Simulation summary

* monoclinic ZrO2, N interstitial (N_i), M_tot = 1 μ_B at q = -2, M_tot = 0 μ_B at q = -3: HSE06 + one-dimensional multiphonon theory (remark: one charge is never the lowest (negative U); the carrier changes its orbital on the way; other routes probably dominate; such values missed their lab check badly, and real capture can be far faster) direct multiphonon capture cross-section at 300 K (electron capture at charge -2) 3.1e-22 cm², direct multiphonon capture cross-section at 150 K (electron capture at charge -2) 9e-24 cm², direct multiphonon capture cross-section at 450 K (electron capture at charge -2) 2.1e-21 cm², direct multiphonon capture coefficient at 300 K (electron capture at charge -2) 2.1e-15 cm³/s, activation energy of the capture cross-section near 300 K (electron capture at charge -2) 0.13 eV
* Mo(110) with 0.5 ML O in threefold hollows, (2×1), one impact of a neutral 25 eV Ar atom, θi = 0°, aim point 0.1 Å off the centre of the largest gap between the top atoms, impact parameters 1.57 Å to Mo (0.1 Å below the top) and 1.60 Å to Mo (0.1 Å below the top), T = 0 K, at the instant of maximum force on the projectile: RPBE on r2SCAN geometries (remark: not checked against measurements; one trajectory, not a mean) potential energy (relative to the slab at rest and the projectile far away) 14.80 eV
* wurtzite ZnO with Ga on 4.17% of the cation sites and compensating vacancies on 2.08% of the cation sites, stress-free, one quasi-random Zn45Ga2O48 cell, uniform polarization reversal through the layered hexagonal structure: PBEsol (remark: the same calculation in r2SCAN+rVV10 missed its lab check; real films switch at far lower fields) intrinsic coercive field from the path's steepest slope (forward) 18.0 MV/cm, intrinsic coercive field from the path's steepest slope (backward) 16.9 MV/cm
* amorphous In2O3, In atom (bonded to 6 O; to 5 O without the defect; 3.61 Å from the defect) at interstitial H (charge +1; as a hydroxyl; nearest metals In at 2.6 Å, In at 2.7 Å, In at 2.8 Å, In at 2.9 Å and In at 2.9 Å): r2SCAN (remark: not checked against measurements; a learned potential made the glass; without the cell's charged background, about 0.2 eV higher per unit of positive charge; with the core hole its sign may differ) initial-state In 1s binding-energy shift (relative to its element's mean in the defect-free film) -0.20 eV, initial-state In 1s binding-energy shift (relative to the same atom without the defect) 0.04 eV
* a-ZnSnO3, one H2O molecule, energetically preferred site in one glass model, centered 1.4 Å from the nearest atom of the unperturbed network, closest approach H–O at 1.35 Å, guest at rest: r2SCAN+rVV10 (remark: a learned potential made the glass; bonds of the glass change; for the intact gas, which may also react with the glass; the energy may include a settling of the glass) harmonic wavenumber of the guest with the glass held still (highest mode) 2420 cm-1, harmonic wavenumber of the guest with the glass held still (2nd highest mode) 2040 cm-1, harmonic wavenumber of the guest with the glass held still (3rd highest mode) 1630 cm-1, harmonic wavenumber of the guest with the glass held still (4th highest mode) 1230 cm-1, harmonic wavenumber of the guest with the glass held still (5th highest mode) 1080 cm-1, harmonic wavenumber of the guest with the glass held still (6th highest mode) 960 cm-1
* 4H-SiC (P63mc), Be on Si's site next to vanadium (V, which isn't a vacancy) on Si's site, 4H polytype, charge -2, spin 1/2, on the hexagonal site of Si and the quasi-cubic site of Si, about Cs symmetry, nucleus: Si with 4 C at 1.85 to 1.89 Å, 3.15 Å from the atom with the most spin, mean of 2 alike: DD-PBE0 on HSE06 geometries (remark: the isotropic part lacks core polarization) isotropic ²⁹Si hyperfine coupling a -20.3 MHz, axial ²⁹Si hyperfine coupling b (A∥ = a + 2b) -1.29 MHz
* N dangling-bond site backed by two Si with H added, close to the Si3N4/polar-Al0.25Ga0.75N interfaces, amorphous Si3N4 on Al0.25Ga0.75N(000-1) (N face), interface no. 2, 1.8 Å from the interface into the Si3N4: r2SCAN (remark: one site in one model; a lower structure may be missing; not checked against measurements) passivation reaction energy (negative if exothermic) exchanging atoms with H2 molecules (Fermi level at mid-gap of Al0.25Ga0.75N) -2.01 eV
* alpha-Al2O3 (R-3c), Sc on Al's site, in its lowest form at each charge: r2SCAN (remark: the supercell may bias an open shell's anisotropy; not checked against measurements) lowest principal value of the elastic dipole (positive if it expands the crystal) (charge -1, Fermi level at the valence band top) 5.6 eV, middle principal value of the elastic dipole (positive if it expands the crystal) (charge -1, Fermi level at the valence band top) 22.9 eV, highest principal value of the elastic dipole (positive if it expands the crystal) (charge -1, Fermi level at the valence band top) 22.9 eV
* gaseous AsCl2(OEt), name: dichloro(ethoxy)arsine: binary-encounter-Bethe (BEB) theory on G0W0 levels//ωB97X-D3(BJ) (remark: not checked against measurements) electron-impact ionization rate coefficient (Maxwellian electrons, kT = 2 eV) 3.1e-16 m³/s, electron-impact ionization rate coefficient (Maxwellian electrons, kT = 3 eV) 3e-15 m³/s, electron-impact ionization rate coefficient (Maxwellian electrons, kT = 5 eV) 2.2e-14 m³/s, electron-impact ionization rate coefficient (Maxwellian electrons, kT = 10 eV) 1.2e-13 m³/s
* a single O adatom on Pt(100): RPBE (remark: the same calculation in r2SCAN+rVV10 missed its lab check on barriers) hopping diffusion barrier in the easiest direction 0.331 eV
* antiparallel AbC BaaB stacking of a GaSe-prototype AlSe layer on a ZrS2 layer, bottom-up stacking notation, uppercase anions, strained into a commensurate 1×1 cell: HSE06 on r2SCAN+rVV10 geometries (remark: not checked against measurements) computed band gap 1.30 eV
* the reaction SiH3Cl* → SiH2Cl* + H* on Si-terminated Mo3Si(110) precovered with 7.4 Br per nm², 1.35 nm² cell: RPBE//rev-vdW-DF2 (remark: not checked against measurements) reaction energy (each species adsorbed separately) 1.28 eV
* amorphous In-Ga-Zn oxide (In:Ga:Zn = 1:3:2), Ga atom (bonded to 4 O; 2.65 Å from the defect) at interstitial H (charge +1; as a hydroxyl; nearest metals Ga at 2.3 Å, Zn at 2.4 Å, Zn at 2.4 Å, Ga at 2.7 Å and Zn at 2.7 Å): LAK on r2SCAN geometries (remark: such values missed their lab check; a learned potential made the glass) quadrupole coupling C_Q of ⁷¹Ga -18.4 MHz
* layered hexagonal (held flat) GaN with Ca on 4.17% of the cation sites and Sn on 4.17% of the cation sites, stress-free, one quasi-random Ga44Ca2Sn2N48 cell: r2SCAN (remark: not checked against measurements) energy relative to the wurtzite phase 447.8 meV per formula unit
* amorphous Ga-Zn oxide (Ga:Zn = 5:1), O atom (bonded to 3 Ga at 1.84 to 1.88 Å), defect-free, quenched sample 7: LAK on r2SCAN geometries (remark: such values missed their lab check; a learned potential made the glass) quadrupole coupling C_Q of ¹⁷O 5.02 MHz
* Ni(111) (clean surface), ordered monolayer of the phosphonic acid C12H27O3P (R-PO(OH)2 → RPO3H* + ½ H2, R = dodecyl), surface density 4.81 molecules per nm², 1 in each cell: BEEF-vdW on rev-vdW-DF2 geometries (remark: not checked against measurements; uncertain by about 0.2 μB) change in the ferromagnetic slab's spin moment on coating 0.2 μB per molecule